| Formula | System | Theory | Remark | Result |
|---|---|---|---|---|
| amorphous SiO2 surface with 4.1 OH groups per nm² | band of the antisymmetric Si-Cl stretch of Cl bonded to Si (mixed with the skeletal bend at Si bonded to C, two Cl and O; one mode per cell) at the reacting site after the step O-H* + Si(nPr)Cl3 → O-Si(nPr)Cl2* + HCl, 1.5 nm² supercell | rev-vdW-DF2 | one small patch, and a learned potential made the glass; the product may have lower forms | mean internuclear distance r of the bonds taking part in the stretch 2.071 Å |
| pristine Si(001)(2×1) | band of the symmetric Si-Cl stretch of Cl bonded to Si (mixed with the skeletal bend at SiH bonded to C and two Cl; one mode per cell) at the reacting site after the step SiH2Cl2(g) → SiHCl2* + H* (at the two atoms of one dimer (bare Si and bare C)), 2.4 nm² supercell | r²SCAN+rVV10 | the product may have lower forms | mean internuclear distance r of the bonds taking part in the stretch 2.052 Å; axial component of the bond's Cartesian interatomic force constant 13.9 eV/Å²; relative contribution of the named vibration to the band 70 % |
| β-Si3N4(0001) with NH2 and NH coverages of 6.0 and 6.0 nm⁻² | band of the antisymmetric Si-N stretch of NH bonded to two Si (mixed with the bend of NH bonded to two Si; one mode per cell) at the reacting site after the step N-H* + Hf(NMe2)4 → N-Hf(NMe2)3* + HNMe2, 1.5 nm² supercell | rev-vdW-DF2 | the product may have lower forms | mean internuclear distance r of the bonds taking part in the stretch 1.716 Å |
| hydroxylated α-Al2O3(0001), with 15.3 bridging OH per nm² | band of the symmetric C-H stretch of CH3 bonded to N (2 modes per cell) at the reacting site after the step O-H* + SiMe2(NMe2)2 → O-SiMe2(NMe2)* + HNMe2, 1.4 nm² cell | DFT (PBEsol) | the product may have lower forms | mean internuclear distance r of the bonds taking part in the stretch 1.111 Å |